We ran r2SCAN with a full core hole on an O atom (of a hydroxyl; neighbours Zn at 2.07 Å (which has 5 O), Zn at 2.09 Å (5 O), In at 2.26 Å (7 O); H at 0.988 Å; 0.99 Å from the defect) at interstitial H (charge +1; as a hydroxyl; nearest metals Zn at 2.2 Å, Zn at 2.4 Å, Zn at 2.7 Å, In at 2.7 Å and In at 2.9 Å) in amorphous form of InGaZnO4 (broadened by 1 eV, energy scale aligned to the experimental peak of ZnO) (remark: such values missed their lab check; a learned potential made the glass) and found that its O K-edge XANES onset energy at σ = 0.25 Mb is 533.88 eV, its O K-edge absorption centroid position in the 528–548 eV window is 539.72 eV and its oxygen K-shell absorption peak energy Ep (only peak) is 538.6 eV.

When an O atom (neighbours Ga at 1.87 Å (which has 5 O), Zn at 1.92 Å (4 O), In at 2.04 Å (5 O); 2.71 Å from the defect) at an O vacancy (charge 0; the missing O was bonded to 1 In and 2 Ga; nearest metals In at 1.6 Å, Ga at 1.7 Å, Ga at 2.1 Å, Ga at 3.5 Å and Ga at 3.7 Å) in amorphous oxide with a metal composition of In:Ga:Zn = 1:2:1 (broadened by 1 eV, energy scale aligned to the experimental peak of ZnO) is calculated with r2SCAN with half a core hole (remark: such values missed their lab check; a learned potential made the glass), the O K-edge XANES onset energy at σ = 0.25 Mb is 531.55 eV, the O K-edge absorption centroid position in the 528–548 eV window is 539.14 eV, the E_peak (O K-edge XAS, peak 1 of 3) is 533.7 eV, the O K-edge absorption peak energy (2nd of 3 peaks) is 539.8 eV and the position of the 3rd of 3 oxygen K-edge X-ray absorption peaks is 546.0 eV.

When an O atom (neighbours In at 2.02 Å (which has 5 O), In at 2.03 Å (6 O), In at 2.06 Å (5 O)) in amorphous In2O3 (defect-free, quenched sample 2, 1 eV broadening, energy scale calibrated to ZnO's measured peak) is calculated with LAK with a full core hole on r2SCAN geometries (remark: such values missed their lab check; a learned potential made the glass), the O K-edge XANES onset energy at σ = 0.25 Mb is 531.41 eV, the O K-edge absorption centroid position in the 528–548 eV window is 538.58 eV, the E_peak (O K-edge XAS, peak 1 of 3) is 532.9 eV, the O K-edge absorption peak energy (2nd of 3 peaks) is 539.7 eV and the position of the 3rd of 3 oxygen K-edge X-ray absorption peaks is 545.4 eV.

We ran LAK with a full core hole on r2SCAN geometries on an O atom (neighbours Ga at 2.05 Å (which has 5 O), In at 2.11 Å (5 O), In at 2.24 Å (6 O), In at 2.29 Å (6 O)) in amorphous oxide with a metal composition of In:Ga:Zn = 4:1:1 (quenched, defect-free, sample ID 1, 1 eV broadening applied, energy calibrant: measured ZnO peak) (remark: such values missed their lab check; a learned potential made the glass) and found that its O K-edge XANES onset energy at σ = 0.25 Mb is 531.77 eV, its O K-edge absorption centroid position in the 528–548 eV window is 538.27 eV, its E_peak (O K-edge XAS, peak 1 of 2) is 533.3 eV and its O K-edge absorption peak energy (2nd of 2 peaks) is 538.2 eV.

We ran r2SCAN with half a core hole on an O atom (neighbours Ga at 1.87 Å (which has 4 O), Ga at 1.95 Å (5 O), In at 2.16 Å (5 O), Zn at 2.24 Å (6 O)) in amorphous oxide with a metal composition of In:Ga:Zn = 2:2:1 (quenched, defect-free, sample ID 3, 1 eV broadening applied, energy calibrant: measured ZnO peak) (remark: such values missed their lab check; a learned potential made the glass) and found that its O K-edge XANES onset energy at σ = 0.25 Mb is 532.35 eV, its O K-edge absorption centroid position in the 528–548 eV window is 539.16 eV, its E_peak (O K-edge XAS, peak 1 of 3) is 535.5 eV, its O K-edge absorption peak energy (2nd of 3 peaks) is 540.7 eV and its position of the 3rd of 3 oxygen K-edge X-ray absorption peaks is 544.9 eV.

When an O atom (neighbours Ga at 1.92 Å (which has 5 O), In at 2.08 Å (5 O), In at 2.11 Å (5 O)) in a-In-Ga-O (cation ratio In:Ga = 3:1) (quenched, defect-free, sample ID 1, 1 eV broadening applied, energy calibrant: measured ZnO peak) is calculated with LAK with a full core hole on r2SCAN geometries (remark: such values missed their lab check; a learned potential made the glass), the O K-edge XANES onset energy at σ = 0.25 Mb is 531.57 eV, the O K-edge absorption centroid position in the 528–548 eV window is 538.30 eV, the E_peak (O K-edge XAS, peak 1 of 4) is 533.0 eV, the O K-edge absorption peak energy (2nd of 4 peaks) is 534.8 eV, the position of the 3rd of 4 oxygen K-edge X-ray absorption peaks is 538.4 eV and the energy position of peak 4 of 4 in the O K-edge X-ray absorption near-edge structure is 540.6 eV.

We ran r2SCAN with half a core hole on the O atom (of those within 4 Å) whose 1s level changes most at an O vacancy (charge 0) in a-In-Ga-O (cation ratio In:Ga = 1:1) (remark: such values missed their lab check; a learned potential made the glass; some sites may ionize in a larger cell; some sites aren't minima in HSE06; some sites include a lasting rearrangement of the glass) and found that its average oxygen K-edge X-ray absorption threshold of 16 sites, taken where the cross section reaches 0.25 Mb with 1 eV broadening and calibration against the measured peak of ZnO is 531.56 eV, its O K-edge onset (σ = 0.25 Mb, 1 eV broadening, calibrated to expt. ZnO peak, min. of 16 sites) is 530.78 eV, its O K-edge XAS leading-edge position at a cross section of 0.25 Mb, maximum over 16 absorbing sites, with 1 eV broadening and energies calibrated to the measured ZnO peak is 533.45 eV, its 1σ width of the distribution of O K-edge absorption onset energies over 16 sites is 0.78 eV, its spectral center of mass of the oxygen K-edge XAS within 528–548 eV, after 1 eV broadening and alignment to the measured ZnO peak, mean over 16 sites is 538.65 eV and its centroid energy Ec of the O K-edge X-ray absorption spectrum (integration window 528–548 eV, 1 eV broadening, measured ZnO peak as energy calibrant, smallest value for 16 sites) is 538.01 eV.

When an O atom (neighbours Ga at 1.84 Å (which has 5 O), In at 2.10 Å (5 O), In at 2.11 Å (5 O)) in amorphous oxide with a metal composition of In:Ga:Zn = 5:1:3 (quenched, defect-free, sample ID 4, 1 eV broadening applied, energy calibrant: measured ZnO peak) is calculated with r2SCAN with half a core hole (remark: such values missed their lab check; a learned potential made the glass), the O K-edge XANES onset energy at σ = 0.25 Mb is 531.85 eV, the O K-edge absorption centroid position in the 528–548 eV window is 538.74 eV, the E_peak (O K-edge XAS, peak 1 of 3) is 533.1 eV, the O K-edge absorption peak energy (2nd of 3 peaks) is 535.1 eV and the position of the 3rd of 3 oxygen K-edge X-ray absorption peaks is 537.9 eV.

We ran r2SCAN with half a core hole on an O atom (neighbours Ga at 1.84 Å (which has 4 O), Zn at 1.92 Å (5 O), Zn at 1.95 Å (4 O)) in amorphous oxide with a metal composition of In:Ga:Zn = 1:1:4 (quenched, defect-free, sample ID 3, 1 eV broadening applied, energy calibrant: measured ZnO peak) (remark: such values missed their lab check; a learned potential made the glass) and found that its O K-edge XANES onset energy at σ = 0.25 Mb is 531.95 eV, its O K-edge absorption centroid position in the 528–548 eV window is 539.03 eV, its E_peak (O K-edge XAS, peak 1 of 3) is 534.9 eV, its O K-edge absorption peak energy (2nd of 3 peaks) is 537.4 eV and its position of the 3rd of 3 oxygen K-edge X-ray absorption peaks is 545.0 eV.

We ran r2SCAN with a full core hole on an O atom (of a hydroxyl; neighbours Zn at 2.04 Å (which has 5 O), Zn at 2.10 Å (4 O), In at 2.32 Å (6 O); H at 0.970 Å; 0.97 Å from the defect) at interstitial H (charge +1; as a hydroxyl; nearest metals Zn at 2.4 Å, Zn at 2.4 Å, Zn at 2.4 Å, In at 2.5 Å and In at 2.7 Å) in a-In-Zn-O (cation ratio In:Zn = 1:3) (broadened by 1 eV, energy scale aligned to the experimental peak of ZnO) (remark: such values missed their lab check; a learned potential made the glass) and found that its O K-edge XANES onset energy at σ = 0.25 Mb is 533.46 eV, its O K-edge absorption centroid position in the 528–548 eV window is 539.25 eV and its oxygen K-shell absorption peak energy Ep (only peak) is 536.0 eV.

When an O atom (neighbours Ga at 1.84 Å (which has 4 O), In at 2.12 Å (5 O), In at 2.15 Å (6 O)) in amorphous oxide with a metal composition of In:Ga:Zn = 3:1:1 (quenched, defect-free, sample ID 2, 1 eV broadening applied, energy calibrant: measured ZnO peak) is calculated with r2SCAN with a full core hole (remark: such values missed their lab check; a learned potential made the glass), the O K-edge XANES onset energy at σ = 0.25 Mb is 531.87 eV, the O K-edge absorption centroid position in the 528–548 eV window is 538.49 eV, the E_peak (O K-edge XAS, peak 1 of 4) is 533.9 eV, the O K-edge absorption peak energy (2nd of 4 peaks) is 536.3 eV, the position of the 3rd of 4 oxygen K-edge X-ray absorption peaks is 541.6 eV and the energy position of peak 4 of 4 in the O K-edge X-ray absorption near-edge structure is 545.1 eV.

We ran r2SCAN with a full core hole on an O atom (of a hydroxyl; neighbours Zn at 1.97 Å (which has 5 O), In at 2.25 Å (6 O); H at 0.983 Å; 0.98 Å from the defect) at interstitial H (charge +1; as a hydroxyl; nearest metals Ga at 2.3 Å, Zn at 2.5 Å, In at 2.5 Å, Ga at 2.6 Å and Zn at 2.9 Å) in amorphous oxide with a metal composition of In:Ga:Zn = 2:1:2 (broadened by 1 eV, energy scale aligned to the experimental peak of ZnO) (remark: such values missed their lab check; a learned potential made the glass) and found that its O K-edge XANES onset energy at σ = 0.25 Mb is 533.37 eV, its O K-edge absorption centroid position in the 528–548 eV window is 539.30 eV and its oxygen K-shell absorption peak energy Ep (only peak) is 537.3 eV.